| compound | symmetry | system | theory | remark | result | observed |
|---|---|---|---|---|---|---|
| Mn$_{2}$Li$_{5}$Ga | Pbam | on the lattice of Mn2Ag5Ga | HSE | - | average DOS within approximately ±0.4 eV of the Fermi level 0.344 states/eV per atom; maximum local spin moment 4.598 Bohr magnetons | - |
| Sc$_{8}$MnCu$_{2}$ | C2/m | - | DFT-LDA | - | average DOS within approximately ±0.4 eV of the Fermi level 1.083 states/eV per atom | - |
| Sr$_{3}$Ag$_{2}$Zn$_{2}$P$_{4}$ | P-3m1 | +1.2% biaxial strain in the (10-10) plane | TM | - | average DOS within approximately ±0.4 eV of the Fermi level 0.096 states/eV per atom | - |
| Ti$_{3}$S$_{5}$ | C2/c | - | WC | doubtful: the average over energy may be far from the value at the Fermi level itself, and can even change the other way | average DOS within approximately ±0.4 eV of the Fermi level 0.612 states/eV per atom | - |
| W$_{3}$ZrS$_{7}$Te | P3m1 | +1.6% biaxial strain in the (0001) plane | DFT-LDA | - | average DOS within approximately ±0.4 eV of the Fermi level 0.174 states/eV per atom | - |
| In2GaSb3 | C2/m | Immm order | HSE | - | average DOS within approximately ±0.4 eV of the Fermi level 0.510 states/eV per atom | - |
| brownmillerite Sr$_{2}$Fe$_{2}$O$_{5}$ | Pbcm | +1.6% uniaxial strain along [010] | SOGGA11 | - | average DOS within approximately ±0.4 eV of the Fermi level 0.509 states/eV per atom; degree of spin polarisation around E$_{F}$ -33.33 %; maximum local spin moment 3.750 Bohr magnetons | unstrained Sr2Fe2O5 (Pnma): ordered moment 4.5 μB (for Fe, 77 K) |
| Sn9Si7 | P3m1 | at 2 GPa | GGA-PBEsol | - | average DOS within approximately ±0.4 eV of the Fermi level 0.179 states/eV per atom | - |